HfNbCrN3 [C2/c] was studied in PET-OMat-S (machine-learned potential), where its formation energy per atom equals -1.1 eV atom⁻¹.
Within PET-OMat-S (machine-learned potential), Ni₆PtPd [Fm3̄m, #225] is found to have a formation energy per atom of 0.0 eV atom⁻¹.
Pb₄S₃ [R3̄m, #166] was studied in PET-OMat-S (machine-learned potential), where its formation energy per atom equals -0.3 eV atom⁻¹.
Ta2Zn2C [R-3m] was studied in r2SCAN+SOC, where its formation energy per atom equals -0.3 eV atom⁻¹.